Computed values

transition state in the aqueous cleavage of the Ge-H bond of GeH(GeH3)2-H (a cluster model of germanium) by water, 3 further explicit waters, in pure water, direct path with no adduct; at this point: Ge-O forms, Ge-H breaks and 4 H transfers / B3LYP-D4/C-PCM / internuclear distance of the scissile Ge–H bond to the leaving group 1.798 Å / absolute value of the imaginary frequency 278 1/cm / germanium–oxygen separation along the forming bond 2.099 Å / bond angle between the attacking and departing groups 172 degrees
the first transition state in the aqueous cleavage of the Ge-H bond of Ge(SiH3)2F-H (a cluster model of SiGe) by OH⁻, 3 further explicit waters, etchant at 1 mol/L, associative path; at this point: Ge-O forms and 2 H transfers / B3LYP-D4/C-PCM / internuclear distance of the scissile Ge–H bond to the leaving group 1.538 Å / absolute value of the imaginary frequency 708 1/cm / germanium–oxygen separation along the forming bond 2.544 Å / bond angle between the attacking and departing groups 79 degrees
gaseous GeH2(iPr)⁻, singlet, anion of: dihydrido(isopropyl)germanium / ωB97X-D3(BJ) / distance from the germanium centre to a ligand hydrogen atom 1.615 Å / distance from the germanium centre to a ligand carbon atom 2.051 Å / minimum bond angle θ(C–Ge–H) 95 degrees / largest C–Ge–H bond angle 96 degrees / H–Ge–H angle 94 degrees
gaseous GeH3(CF3) / PBE0-D3(BJ) / Ge-H bond length (central atom to ligand) 1.521 Å / Ge-C bond length (central atom to ligand) 2.000 Å / partial charge on the central Ge from IAO population analysis 0.45 e / q_Bader(Ge), central atom 1.43 e
transition state in the aqueous cleavage of the Ge-H bond of GeH(GeH3)2-H (a cluster model of germanium) by HF2⁻, no further explicit waters, etchant at 1 mol/L, direct path with no adduct; at this point: Ge-F forms, Ge-H breaks and H transfer / B3LYP-D4/C-PCM / internuclear distance of the scissile Ge–H bond to the leaving group 2.024 Å / absolute value of the imaginary frequency 492 1/cm / germanium–fluorine separation along the forming bond 1.922 Å / bond angle between the attacking and departing groups 176 degrees
gaseous GeH2(NCMe), NCMe: acetonitrile / PBE0-D3(BJ) / Ge-H bond length (central atom to ligand) 1.586 Å / Ge-N bond length (central atom to ligand) 2.085 Å / partial charge on the central Ge from IAO population analysis 0.02 e / q_Bader(Ge), central atom 0.81 e
gaseous GeH3(nPr) / PBE0-D3(BJ) / Ge-H bond length (central atom to ligand) 1.530 Å / Ge-C bond length (central atom to ligand) 1.952 Å / partial charge on the central Ge from IAO population analysis 0.49 e / q_Bader(Ge), central atom 1.42 e
second intermediate in the aqueous cleavage of the Ge-H bond of Ge(GeH3)2F-H (a cluster model of germanium) by OH⁻, 3 further explicit waters, etchant at 1 mol/L, associative path; at this point: with the bond broken and a new group on the center / B3LYP-D4/C-PCM / internuclear distance of the scissile Ge–H bond to the leaving group 3.473 Å / Ge–O bond distance (new bond) 1.800 Å / entering group–reaction centre–leaving group bond angle 41 degrees
intermediate in the aqueous oxidation of the Ge-H bond of Ge(OH)3-H by H2O2, 3 further explicit waters, etchant at 1 mol/L, multistep oxidation; at this point: adduct / B3LYP-D4/C-PCM / internuclear distance of the scissile Ge–H bond to the leaving group 1.540 Å
second transition state in the aqueous oxidation of the Ge-H bond of Ge(GeH3)2F-H (a cluster model of germanium) by peracetic acid, 3 further explicit waters, etchant at 1 mol/L, multistep oxidation; at this point: Ge-O forms, H-O forms, Ge-H breaks, Ge-O breaks and O-O breaks / B3LYP-D4/C-PCM / internuclear distance of the scissile Ge–H bond to the leaving group 1.630 Å / absolute value of the imaginary frequency 781 1/cm / germanium–oxygen separation along the forming bond 3.020 Å / bond angle between the attacking and departing groups 6 degrees
the transition state in the aqueous oxidation of the Ge-H bond of GeH(GeH3)2-H (a cluster model of germanium) by H2O2, 4 further explicit waters, etchant at 1 mol/L, one-step oxidation; at this point: Ge-O forms, H-O forms, Ge-H breaks, O-O breaks and 3 H transfers / B3LYP-D4/C-PCM / internuclear distance of the scissile Ge–H bond to the leaving group 1.656 Å / absolute value of the imaginary frequency 843 1/cm / germanium–oxygen separation along the forming bond 2.974 Å / bond angle between the attacking and departing groups 8 degrees
gaseous GeH2Br2⁻, doublet, anion of: dibromogermane / ωB97X-D3(BJ) / distance from the germanium centre to a ligand hydrogen atom 1.552 Å / distance from the germanium centre to a ligand bromine atom 2.558 Å / Br–Ge–Br angle 158 degrees / minimum bond angle θ(Br–Ge–H) 96 degrees / largest Br–Ge–H bond angle 97 degrees / H–Ge–H angle 107 degrees
gaseous GeH2(tBu)⁻, singlet, anion of: (tert-butyl)dihydridogermanium / ωB97X-D3(BJ) / distance from the germanium centre to a ligand hydrogen atom 1.615 Å / distance from the germanium centre to a ligand carbon atom 2.063 Å / C–Ge–H angle 95 degrees / H–Ge–H angle 94 degrees
gaseous GeH⁺, singlet, cation of: germylidyne radical / ωB97X-D3(BJ) / r(Ge-H) 1.580 Å
gaseous GeH(OH)2⁻, singlet, anion of: hydridodihydroxogermanium / ωB97X-D3(BJ) / distance from the germanium centre to a ligand hydrogen atom 1.630 Å / distance from the Ge centre to the nearest ligand O atom 1.884 Å / longest center-to-ligand Ge–O distance 1.898 Å / minimum bond angle θ(H–Ge–O) 92 degrees / largest H–Ge–O bond angle 96 degrees / O–Ge–O angle 98 degrees
gaseous GeH2Ph⁻, singlet, anion of: dihydrido(phenyl)germanium / ωB97X-D3(BJ) / distance from the germanium centre to a ligand hydrogen atom 1.604 Å / distance from the germanium centre to a ligand carbon atom 2.024 Å / C–Ge–H angle 95 degrees / H–Ge–H angle 95 degrees